First-principles data

With LDA, we obtain for Nb6CuAsP (space group P-6) (remark: doubtful: it includes the strain energy of another functional's geometry) an energy of mixing from Nb6CuP2 and Nb6CuAs2 in the P-62m structure of -17.64 meV/atom.